With DD-r²SCANH with spin-orbit coupling, we obtain for SiSeS (P21/c) a computed band gap of 4.4 eV. Calculations on Cd1 Se3 Zn2 (Cc) with DD-r²SCANH with spin-orbit coupling yield a computed band gap of 2.3 eV. With r2SCAN meta-GGA, we obtain for Al6 Cu6 Mg1 (Immm) a computed band gap of 0.0 eV. Calculations on La3InO6 (Cmc21) (start: r²SCAN) with GW (G₀W₀@r²SCAN) yield a computed band gap of 4.7 eV. With r2SCAN meta-GGA, we obtain for chalcopyrite CuGaTe₂ a computed band gap of 0.7 eV. In experiments on CuGaTe2 (I-42d), the band gap is 1.2 eV (chalcopyrite, 300 K). Calculations on Bi1 Ti7 (Cmmm) with r²SCAN+rVV10 yield a computed band gap of 0.0 eV. Calculations on tetragonal GeS2 (I-42d) (start: r²SCAN) with GW (G₀W₀@r²SCAN) yield a computed band gap of 4.1 eV. Experimentally, GeS2 (phase not stated) has a band gap of 3.4 eV. With r2SCAN meta-GGA, we obtain for CdZnO2 (R-3m) a computed band gap of 0.9 eV.